Calculated properties

Formula; Symmetry; System; Theory; Remark; Result; expt.
KLiF2; R-3m; -; SCAN+rVV10; -; volume per atom 19.5 A^3/atom; -
InAsO₄; I4₁/amd; -; DFT-r2SCAN; -; "stiffness matrix element C13 122.6 GPa; stiffness matrix element C33 368.5 GPa; stiffness matrix element C44 67.63 GPa; ν_VRH 0.322; polycrystalline longitudinal elastic wave velocity vl 6.390 km s⁻¹; isotropic aggregate VS 3.276 km s⁻¹"; -
HfTiZrSn; P4mm; -; DFT-r2SCAN; -; "basal-plane ρλ 10.13 10⁻¹⁶ Ω m²; ρλ figure of merit for c-axis transport 18.64 10⁻¹⁶ Ω m²"; -
ilmenite-type ZnTiO3; R-3; +0.75% uniaxial strain along [0001]; MS-B86bl; -; volume per atom 10.7 A^3/atom; -
La2AgCuSi2; P-6m2; -; MACE-MPA-0 (machine-learned potential); -; "stiffness matrix element C44 35.83 GPa; ν_VRH 0.273; polycrystalline longitudinal elastic wave velocity vl 4.293 km s⁻¹; isotropic aggregate VS 2.398 km s⁻¹; Debye temperature derived from elastic moduli 280.1 K"; -
ordered Sc₀.₇₅Al₀.₂₅N; R-3m; -; HSE03; -; theoretical direct gap Eg,dir 2.431 eV; -
Sr2PtAl; R3m; -; DFT-HSE06; -; "stiffness matrix element C13 12.31 GPa; stiffness matrix element C33 28.09 GPa; stiffness matrix element C44 4.17 GPa; ν_VRH 0.387; polycrystalline longitudinal elastic wave velocity vl 2.621 km s⁻¹; isotropic aggregate VS 1.127 km s⁻¹"; -
potassium yttrium bismuth sulfide (K₂YBiS₄); P2/m; -; DFT-PBEsol; -; compression modulus 44 GPa; -
zirconium aluminum nitride (Zr₂AlN); C2/m; -; DFT-PBEsol; -; volume per atom 16.1 A^3/atom; -
titanium indium antimonide (Ti₆InSb₂); P-62m; -; DFT-PBEsol; -; volume per atom 18.4 A^3/atom; -
In₂AlN₂As; P3m1; -; PET-OMat-S (machine-learned potential); -; volume per atom 18.0 A^3/atom; -
Ti-Cu-Al compound TiCuAl; Immm; -; PET-OMAD-S (machine-learned potential); -; "modulus of rigidity (Hill average) 54.72 GPa; Young's modulus (Voigt–Reuss–Hill average) 142.2 GPa; ν_VRH 0.300; polycrystalline longitudinal elastic wave velocity vl 5.962 km s⁻¹; isotropic aggregate VS 3.189 km s⁻¹; Debye temperature derived from elastic moduli 437.5 K"; -
LaPtAs; P63/mmc; -; SevenNet-0 (machine-learned potential); -; volume per atom 22.9 A^3/atom; -
manganese telluride (MnTe₂); P-3m1; constrained to the VTe₂ lattice; r2SCAN+rVV10; -; "density of electronic states g(E) within roughly 0.2 eV on either side of the Fermi level 0.418 states/eV per atom; avg. Fermi velocity vF 6.221 10⁵ m/s; spin polarization ratio near the Fermi energy 71.68 %; largest atomic spin magnetic moment 3.564 μB"; unstrained MnTe2 (pyrite, Pa-3): ordered moment = 5 μB (for Mn)
γ-WO₃; -; uniaxial strain ∥ [100]: -1%; DFT-PBEsol; without LO-TO splitting; maximum zone-center phonon frequency (no LO-TO splitting) 1063 cm⁻¹; -
CaIrNiSi2; I-4m2; -; DFT-HSE06; -; ΔHf -0.80 eV/atom; -